First-principles data

Formula & Space group & Functional & Result \\
\hline
Sn2Mn2S3Te & Pm & MACE-MPA-0 (machine-learned potential) & G_VRH 9.07 GPa; VRH-averaged elastic modulus E 24.62 GPa; νH 0.357; aggregate compressional wave velocity VP 3.048 km s⁻¹; polycrystalline shear wave velocity 1.438 km s⁻¹; ΘD (elastic) 160.6 K \\
strontium zinc gallium silicide (SrZn2GaSi) & I4mm & HSE12s & density of states within about 0.2 eV of the Fermi energy 0.204 states/eV per atom \\